Simulation summary

Calculations on FeSi-type AlPt with PET-OMat-S (machine-learned potential) yield a Voigt–Reuss–Hill shear modulus of 73.62 GPa, a Young's modulus (Voigt–Reuss–Hill average) of 194.8 GPa, a stiffness matrix element C11 of 286.7 GPa, a stiffness matrix element C12 of 131.5 GPa, a stiffness matrix element C44 of 71.06 GPa and a ν$_H$ of 0.323.

With PET-OMat-S (machine-learned potential), we obtain for Ga$_5$Ag$_3$ (space group Amm2) a Voigt–Reuss–Hill shear modulus of 7.47 GPa, a Young's modulus (Voigt–Reuss–Hill average) of 21.46 GPa, a ν$_H$ of 0.436, a v$_L$ (polycrystal) of 2.932 km/s, a S-wave velocity of the polycrystalline material of 0.984 km/s and an elastic Debye temperature θ$_D$ of 127.0 K.